| Compound | Case | Functional | Remark | Result |
|---|---|---|---|---|
| amorphous Ta₂O₅ film surface with an areal OH density of 4.7/nm² | H2O adsorbed on a full inhibitor layer of ethanol (bound by EtOH + OH* → C2H5O* + H2O; 4.7 per nm²), 1.27 nm² cell | optB88-vdW//r2SCAN+rVV10 | r2SCAN+rVV10 missed its lab check on layers' densities and losses; one patch of a glass that a learned potential made; the slab has a lower form | energy of molecular adsorption, with negative values meaning bound -0.67 eV |
| amorphous Al₂O₃ film surface with an areal OH density of 7.2/nm² | reaction O-H* + MoO2(acac)2 → O-MoO2(acac)* + Hacac (MoO2(acac)2 = bis(acetylacetonato)dioxomolybdenum) at a full inhibitor layer of aniline (bound by aniline + OH* → C6H6N* + H2O; 4.5 per nm²), less one molecule per cell,, 1.11 nm² cell | rev-vdW-DF2//r2SCAN+rVV10 | not checked against measurements; one patch of a glass that a learned potential made; the slab has a lower form | ΔE_rxn (separated reactants → adsorbed products) -0.10 eV; net reaction energy with reactants and products at infinite separation 0.36 eV |
| amorphous HfO₂ surface with 6.7 OH per nm², after Ru(cymene)(chd) adsorption via H transfer from O-H* to chd, giving O-Ru(cymene)(chd·H)* | reaction Ru(cymene)(chd·H)* + H2 → RuH(cymene)(chd·H)* + H* (with that H on an atom that held the fragment), 1.19 nm² cell | ωB97M-V//r2SCAN+rVV10 | not checked against measurements; a product has no bond to the surface, and might desorb; one patch of a glass that a learned potential made; other bonds change too | ΔE_rxn (separated reactants → adsorbed products) -0.59 eV |
| Si(100)-(2×1) with two H per dimer, one on each dimer atom | reaction Si-H* + MoO2(acac)2 → Si-(MoO2(acac)2·H)* (MoO2(acac)2 = bis(acetylacetonato)dioxomolybdenum), 2.36 nm² cell | r2SCAN+rVV10 | not checked against measurements; the path was followed in a higher electronic state | ΔE_rxn (separated reactants → adsorbed products) -1.58 eV |
| pristine Cu(111) | reaction HfCp(NMe2)3 → Hf(C5H5)(NMe2)2* + NMe2* (HfCp(NMe2)3 = (cyclopentadienyl)tris(dimethylamido)hafnium) at a full inhibitor layer of butyltrihydroxysilane (bound by Si(nBu)(OH)3 → SiC4H11O3* + ½ H2; 5.4 per nm²), less one molecule per cell,, 1.48 nm² cell | optB88-vdW//r2SCAN+rVV10 | not checked against measurements; a surface atom is drawn up, over an unknown barrier; from a constrained structure, not a true saddle; the inhibitors move aside, over an unknown barrier; the reference layer relaxed to a lower form | transition-state energy referenced to the reactants at infinite separation 3.13 eV; activation barrier from the adsorbed state 3.91 eV; shift of the transition-state energy by the inhibitor, inhibited less uninhibited surface, each at its best site 3.53 eV |
| clean (100) surface of TiN | reaction [C11H19O2]* + Mo(CO)6 → [C11H19O2]Mo(CO)5* + CO at a full inhibitor layer of 2,2,6,6-tetramethyl-3,5-heptanedione (enol) (bound by Hthd → C11H19O2* + ½ H2; 1.7 per nm²), 1.78 nm² cell | rev-vdW-DF2//r2SCAN+rVV10 | not checked against measurements; from a constrained structure, not a true saddle | transition-state energy referenced to the reactants at infinite separation 2.18 eV |
| GaN(0001), with OH on three in four of the top Ga atoms and H2O on the rest | reaction O-H* + RuO4 → O-RuO3(OH)*, 1.05 nm² cell | optB88-vdW//r2SCAN+rVV10 | r2SCAN+rVV10 missed its lab check on barriers; a higher saddle may lie on the way; a lower path may exist; other bonds change too; the polar slab has an unscreened field; the slab has a lower form | activation barrier from the adsorbed state 1.00 eV; transition-state energy referenced to the reactants at infinite separation 0.55 eV |
| 0.50 ML O/W(110) in the (2×1) phase (3-fold hollow sites) | tetrakis(dimethylamido)hafnium adsorbed on a full inhibitor layer of (dimethylamino)trimethylsilane (bound by SiMe3(NMe2) → SiC3H9* + C2H6N*; 1.2 per nm²), 1.70 nm² cell | transition-state theory on optB88-vdW//r2SCAN+rVV10 | not checked against measurements; with estimated vibrations | Arrhenius activation energy of molecular desorption at 250 °C 0.97 eV; log10[k_des,mol (s⁻¹)] at 150 °C 7.5; log10[k_des,mol (s⁻¹)] at 250 °C 9.8; log10[k_des,mol (s⁻¹)] at 350 °C 11.2 |